Calculated properties

Crystal	System	Method	Remark	Result
H-covered Si(001)-2×1 with rebonded SB steps	reaction SiHSiH3(g) + H* → SiH2(SiH3)* (insertion in a surface bond) at a surface Si atom that is rebonded to a step, 4.73 nm² cell	r2SCAN+rVV10	not checked against measurements; no saddle was found	activation barrier relative to the start of the reaction pathway 0.00 eV
clean Si(001)-2×1 having a lone germanium atom in the subsurface position just under the site	reaction BH3(g) → BH2* + H* (dissociative adsorption) at the two atoms of one dimer (bare Si and bare Si), surface supercell of 2.36 nm²	rev-vdW-DF2//r2SCAN+rVV10	r2SCAN+rVV10 missed its lab check on barriers	activation energy with respect to the adsorbed reactant 0.06 eV; transition state energy with respect to the isolated reactants -1.88 eV; reverse reaction barrier 0.04 eV
amorphous SiO2 with 4.1 OH per nm²	reaction O-H* + HfCpCl3 → O-HfCl3* + CpH (HfCpCl3 = trichloro(cyclopentadienyl)hafnium), 1.45 nm² cell	r2SCAN+rVV10	this method missed its lab check on barriers; one patch of a glass that a learned potential made; the adsorbed and transition states count from slightly different forms of the surface; the reference surface relaxed to a lower form; the slab has a lower form	energy barrier with respect to the adsorbed state 1.11 eV
α-AlF$_3$(01-12) with a single AlF$_3$ ad-unit	ligand transfer F* + SiHCl(CH3)2 → Cl* + SiHF(CH3)2, which hands Cl to the added Al atom (originally bonded to 5 F), cell area 1.92 nm²	r2SCAN+rVV10	this method missed its lab check on barriers	reaction barrier with respect to the adsorbed reactant 1.34 eV; TS energy relative to separated reactants 0.24 eV; barrier for the reverse step, starting from the adsorbed products 0.40 eV
Ge(111), with one Cl on each top Ge atom	etch step (*Ge)3GeCl + NH3(g) → (*Ge)3Ge(NH2) + HCl(g) (NH3 replacing Cl), 1.25 nm² cell	r2SCAN+rVV10	this method missed its lab check on barriers; other bonds change too	reaction barrier measured from the adsorbed initial state 0.68 eV; barrier height relative to the separated reactants 0.54 eV; activation barrier in the backward direction from an intermediate 0.42 eV; overall barrier height (greatest energy of any state above any preceding one, desorption steps included) 0.73 eV
amorphous Al2O3 with 7.2 OH per nm²	reaction Ru(chd)(CO)3 → Ru(chd)(CO)2* + CO (Ru(chd)(CO)3 = tricarbonyl(1,3-cyclohexadiene)ruthenium), 1.11 nm² cell	r2SCAN+rVV10	this method missed its lab check on barriers; one patch of a glass that a learned potential made; other bonds change too; the slab has a lower form	energy barrier with respect to the adsorbed state 1.49 eV; TS energy relative to separated reactants 0.55 eV
bare Mo(110) surface	reaction Ru(EtCp)(dmpd) → Ru(dmpd)* + EtCp* (Ru(EtCp)(dmpd) = (2,4-dimethylpentadienyl)(ethylcyclopentadienyl)ruthenium), supercell area of 1.12 nm²	RPBE//r2SCAN+rVV10	r2SCAN+rVV10 missed its lab check on barriers; a higher saddle may lie on the way; crowded by its periodic images; the adsorbed molecule has a nearly broken bond	energy barrier with respect to the adsorbed state 1.12 eV
amorphous Si$_3$N$_4$, surface groups: 4.3 NH$_2$/nm² + 4.3 NH/nm²	reaction C3H7Cl2Si* + H2O → C3H8Cl2OSi + H* at a full inhibitor layer of trichloro(propyl)silane (bound by Si(nPr)Cl3 + H* → SiC3H7Cl2* + HCl; 2.6 per nm²), supercell area of 1.16 nm²	optB88-vdW//r2SCAN+rVV10	r2SCAN+rVV10 missed its lab check on layers' densities and losses; a higher saddle may lie on the way; its edge-sharing tetrahedra may be unusually reactive; one patch of a glass that a learned potential made; the slab has a lower form	energy barrier with respect to the adsorbed state 1.18 eV; TS energy relative to separated reactants 0.82 eV
bare TiN(100)	reaction Ru(tmm)(CO)3 → Ru(tmm)(CO)2* + CO* (Ru(tmm)(CO)3 = tricarbonyl(trimethylenemethane)ruthenium) at a full inhibitor layer of hexanethiol (bound by HexSH → C6H13S* + ½ H2; 5.6 per nm²), less one molecule per cell,, 1.78 nm² cell	optB88-vdW//r2SCAN+rVV10	not checked against measurements; a higher saddle may lie on the way; from a constrained structure, not a true saddle; its electronic state is in doubt	energy barrier with respect to the adsorbed state 2.45 eV
Si(001)-2×1 with H background coverage around the reaction site and one Sb atom just beneath that site	reaction Cl* + H* → HCl(g) (recombinative desorption) at neighbouring atoms of two dimers in one row (Si-Cl and Si-H), surface supercell of 2.36 nm²	rev-vdW-DF2//r2SCAN+rVV10	r2SCAN+rVV10 missed its lab check on barriers	activation energy 1.83 eV; ΔE‡_rev (adsorbed products) 0.01 eV
bare Al(111)	reaction MoCl5 → MoCl4* + Cl* (dissociative adsorption), 1.10 nm² cell	r2SCAN+rVV10	this method missed its lab check on barriers	activation energy with respect to the adsorbed reactant 0.18 eV; transition state energy with respect to the isolated reactants -3.64 eV; reverse reaction barrier 0.46 eV
a-HfO$_2$ with an OH site density of 6.7 sites/nm²	reaction O-H* + Ru(cymene)(chd) → O-Ru(cymene)(chd·H)* (Ru(cymene)(chd) = (1,3-cyclohexadiene)(p-cymene)ruthenium), supercell area of 1.19 nm²	ωB97M-V//r2SCAN+rVV10	r2SCAN+rVV10 missed its lab check on barriers; a lower path may exist; one patch of a glass that a learned potential made	energy barrier with respect to the adsorbed state 1.29 eV; TS energy relative to separated reactants -0.32 eV